Calculated properties

Calculations on Sn4S5Se3 (Cm) (-0.5% biaxial strain in the (001) plane) with PET-OMat-S (machine-learned potential) yield an energy relative to the unstrained cell of 0.337 meV/atom and a mean in-plane stress, positive in tension of -0.429 GPa. Calculations on FePtNi6 (#25) (-1.5% biaxial strain in the (001) plane) with EAM (force field) yield an energy relative to the unstrained cell of 4.350 meV/atom and a mean in-plane stress, positive in tension of -4.250 GPa. With DFT-PBEsol, we obtain for Cu6Ir3Pt (P-6m2) (+2.4% biaxial strain in the (0001) plane, other dimensions held) (remark: doubtful) an energy relative to the unstrained cell of 24.75 meV/atom. Calculations on Si7C (P-43m) (-3% biaxial strain in the (001) plane) with CHGNet 0.3.0 (machine-learned potential) yield an energy relative to the unstrained cell of 7.433 meV/atom and a mean in-plane stress, positive in tension of -2.068 GPa. With PW91, we obtain for a free-standing 2D crystal of WTe2 (-0.8% uniaxial strain in its plane, at right angles to a shortest lattice vector) an energy relative to the unstrained cell of 0.663 meV/atom and a uniaxial stress, positive in tension of -0.711 N/m. With DFT-PBEsol, we obtain for Ag3Cu3Sn2 (#25) (+1% biaxial strain in the (001) plane) (remark: doubtful) an energy relative to the unstrained cell of 0.852 meV/atom. Calculations on CdCl2 (#166) (-1.5% uniaxial strain along [1-100]) with DFT (LDA) yield an energy relative to the unstrained cell of 0.811 meV/atom and a uniaxial stress, positive in tension of -0.752 GPa. Calculations on HfSnO4 (#13) (-2.4% biaxial strain in the (010) plane) with DFT-PBE yield an energy relative to the unstrained cell of 9.356 meV/atom and a mean in-plane stress, positive in tension of -4.271 GPa. Calculations on WMo2S6 (Cm) (+1.5% uniaxial strain along [010], other dimensions held) with GFN1-xTB (tight binding) (remark: doubtful: it relaxed to a cell whose proportions differ from the given one's by over 8%) yield an energy relative to the unstrained cell of 2.039 meV/atom and a uniaxial stress, positive in tension of 2.447 GPa. Calculations on LuCrO3 (Pnma) (+3% biaxial strain in the (001) plane) with PET-OMat-S (machine-learned potential) (remark: not the ground state) yield an energy relative to the unstrained cell of 19.45 meV/atom and a mean in-plane stress, positive in tension of 9.108 GPa. Calculations on ThTc2Si2 (#139) (+1.6% biaxial strain in the (001) plane) with SevenNet-l3i5 (machine-learned potential) yield an energy relative to the unstrained cell of 4.580 meV/atom and a mean in-plane stress, positive in tension of 2.559 GPa. With MACE-MPA-0 (machine-learned potential), we obtain for Ti2Si3C5 (P3m1) (+0.8% uniaxial strain along [1-100]) an energy relative to the unstrained cell of 0.623 meV/atom and a uniaxial stress, positive in tension of 2.164 GPa. Calculations on In3Ga5Te3Se5 (#156) (+3% biaxial strain in the (0001) plane) with PET-OMat-S+D3(BJ) (machine-learned potential) yield an energy relative to the unstrained cell of 12.46 meV/atom and a mean in-plane stress, positive in tension of 2.237 GPa. Calculations on InGa5P6 (#8) (+3.6% shear strain between [100] and [001]) with DFT-PBE yield an energy relative to the unstrained cell of 3.351 meV/atom and a shear stress of 1.375 GPa. Calculations on LaH2F (P6/mmm) (-3% uniaxial strain along [11-20]) with SevenNet-l3i5+D3(BJ) (machine-learned potential) yield an energy relative to the unstrained cell of 5.370 meV/atom and a uniaxial stress, positive in tension of -3.582 GPa. With DFT-r2SCAN, we obtain for ScCu2InO4 (P-3m1) (+2% biaxial strain in the (0001) plane, other dimensions held) an energy relative to the unstrained cell of 8.934 meV/atom and a mean in-plane stress, positive in tension of 5.206 GPa. With PBE+D3(BJ), we obtain for Al5As2Sb3 (#119) (+0.5% biaxial strain in the (001) plane) an energy relative to the unstrained cell of 0.379 meV/atom and a mean in-plane stress, positive in tension of 0.454 GPa. With DFT-PBEsol, we obtain for ZnHgSeTe (#25) (+4.5% biaxial strain in the (001) plane, other dimensions held) an energy relative to the unstrained cell of 33.32 meV/atom and a mean in-plane stress, positive in tension of 4.031 GPa. With DFT-PBE, we obtain for NaC (I41/acd) (+2.25% biaxial strain in the (001) plane, other dimensions held) an energy relative to the unstrained cell of 3.867 meV/atom and a mean in-plane stress, positive in tension of 1.516 GPa. Calculations on NbWAl10 (#149) (-0.75% biaxial strain in the (0001) plane) with MACE-MPA-0 (machine-learned potential) yield an energy relative to the unstrained cell of 1.532 meV/atom and a mean in-plane stress, positive in tension of -2.175 GPa. With PET-OMAD-S (machine-learned potential), we obtain for W5Mo2C7 (#8) (+3.6% uniaxial strain along [001], other dimensions held) an energy relative to the unstrained cell of 26.31 meV/atom and a uniaxial stress, positive in tension of 21.96 GPa. With DFT-PBEsol, we obtain for Y3CdAlS7 (#173) (+1.5% biaxial strain in the (0001) plane) an energy relative to the unstrained cell of 2.435 meV/atom and a mean in-plane stress, positive in tension of 1.334 GPa. Calculations on Mn2AuZn (#123) (+3.38% shear strain between [001] and [110]) with SevenNet-l3i5 (machine-learned potential) (remark: doubtful: it relaxed to a cell whose proportions differ from the given one's by over 8%) yield an energy relative to the unstrained cell of 2.585 meV/atom and a shear stress of 1.548 GPa. Calculations on MgZn3O4 (#156) (+2% uniaxial strain along [0001], other dimensions held) with DFT-PBEsol yield an energy relative to the unstrained cell of 2.679 meV/atom and a uniaxial stress, positive in tension of 3.937 GPa. With MACE-MPA-0 (machine-learned potential), we obtain for Sr2ZrRuO6 (#87) (+1.2% biaxial strain in the (001) plane) an energy relative to the unstrained cell of 3.080 meV/atom and a mean in-plane stress, positive in tension of 3.029 GPa. With DFT-r2SCAN, we obtain for orthorhombic Ba2LaCu3O7 (-2% biaxial strain in the (001) plane) (remark: doubtful) an energy relative to the unstrained cell of 10.64 meV/atom. Calculations on As4S4TeSe (Imm2) (-1.5% uniaxial strain along [100]) with PET-MAD-S 1.6+D3(BJ) (machine-learned potential) yield an energy relative to the unstrained cell of 1.286 meV/atom and a uniaxial stress, positive in tension of -1.028 GPa. With PET-OMAD-S (machine-learned potential), we obtain for hexagonal BaTiO3 (+4.5% shear strain between [0001] and [1-100]) an energy relative to the unstrained cell of 5.428 meV/atom and a shear stress of 2.973 GPa. Calculations on Sn3GeO8 (#12) (+3% biaxial strain in the (001) plane) with CHGNet 0.3.0+D3(BJ) (machine-learned potential) yield an energy relative to the unstrained cell of 10.58 meV/atom and a mean in-plane stress, positive in tension of 4.969 GPa. With MACE-MPA-0 (machine-learned potential), we obtain for Mo3Al5 (#123) (+4.5% shear strain between [110] and [001]) an energy relative to the unstrained cell of 6.790 meV/atom and a shear stress of 3.205 GPa. With EAM (force field), we obtain for Pt3Pd (Cmmm) (+0.5% uniaxial strain along [100]) an energy relative to the unstrained cell of 0.217 meV/atom and a uniaxial stress, positive in tension of 0.903 GPa. With DFT (LDA), we obtain for BN (Fmm2) (-3% uniaxial strain along [010], other dimensions held) an energy relative to the unstrained cell of 1.248 meV/atom, a uniaxial stress, positive in tension of -1.135 GPa and a hole mass (harmonic mean over directions) of 0.889 m_e.